Calculated properties

1. C, phosphorus substitutional in a sheet, 3.12% P substitution: PW91 E_vac − E_CBM 4.28 eV